Calculated properties

Within SevenNet-l3i5 (machine-learned potential), VFeCoNi (No. 47) is found to have a Voigt–Reuss–Hill shear modulus of 88.83 GPa, a Young's modulus (Voigt–Reuss–Hill average) of 235.9 GPa, a Poisson's ratio (Voigt–Reuss–Hill average) of 0.328, a longitudinal sound speed in the polycrystalline material of 6.447 km/s, a transverse sound velocity v_t of the polycrystalline aggregate of 3.262 km/s and a θ_D from elastic constants of 487.2 K.

Cr₇Sn (No. 139) was studied in SevenNet-0 (machine-learned potential) (remark: doubtful: it relaxed to a cell whose proportions differ from the given one's by over 8%), where its Voigt–Reuss–Hill shear modulus equals 44.55 GPa, its Young's modulus (Voigt–Reuss–Hill average) equals 123.6 GPa, its C11 equals 234.4 GPa, its C12 equals 158.9 GPa, its C13 equals 167.9 GPa and its C33 equals 196.0 GPa.

Ga₄P₃N (No. 221) was studied in PET-OMat-S (machine-learned potential), where its Voigt–Reuss–Hill shear modulus equals 43.86 GPa, its Young's modulus (Voigt–Reuss–Hill average) equals 115.5 GPa, its C11 equals 191.6 GPa, its C12 equals 62.08 GPa, its C44 equals 33.64 GPa and its Poisson's ratio (Voigt–Reuss–Hill average) equals 0.317.

Within DFT-r2SCAN, InGa₃P₂Sb₂ (No. 35) (at the lattice parameters of InAl₃P₂Sb₂) is found to have a Voigt–Reuss–Hill shear modulus of 37.62 GPa, a Young's modulus (Voigt–Reuss–Hill average) of 93.53 GPa, a Poisson's ratio (Voigt–Reuss–Hill average) of 0.243, a longitudinal sound speed in the polycrystalline material of 4.688 km/s and a transverse sound velocity v_t of the polycrystalline aggregate of 2.732 km/s.

In2Al4N5P (P3m1) was studied in MACE-MPA-0 (machine-learned potential), where its Voigt–Reuss–Hill shear modulus equals 51.57 GPa, its Young's modulus (Voigt–Reuss–Hill average) equals 137.5 GPa, its C11 equals 206.1 GPa, its C12 equals 86.59 GPa, its C13 equals 102.3 GPa and its C33 equals 253.4 GPa.

LiSb₃O₈ (No. 12) was studied in SevenNet-0 (machine-learned potential), where its Voigt–Reuss–Hill shear modulus equals 20.51 GPa, its Young's modulus (Voigt–Reuss–Hill average) equals 50.17 GPa, its Poisson's ratio (Voigt–Reuss–Hill average) equals 0.223, its longitudinal sound speed in the polycrystalline material equals 3.488 km/s, its transverse sound velocity v_t of the polycrystalline aggregate equals 2.084 km/s and its θ_D from elastic constants equals 280.6 K.

Within MACE-MPA-0 (machine-learned potential), CsLaTe2 (P63/mmc) is found to have a Voigt–Reuss–Hill shear modulus of 14.43 GPa, a Young's modulus (Voigt–Reuss–Hill average) of 36.65 GPa, a C11 of 48.59 GPa, a C12 of 16.99 GPa, a C13 of 15.64 GPa and a C33 of 45.18 GPa.

sodium tellurate(VI) (Na₂TeO₄) (No. 63) was studied in MACE-MPA-0 (machine-learned potential), where its Voigt–Reuss–Hill shear modulus equals 16.08 GPa, its Young's modulus (Voigt–Reuss–Hill average) equals 41.65 GPa, its Poisson's ratio (Voigt–Reuss–Hill average) equals 0.295, its longitudinal sound speed in the polycrystalline material equals 3.980 km/s, its transverse sound velocity v_t of the polycrystalline aggregate equals 2.147 km/s and its θ_D from elastic constants equals 282.3 K.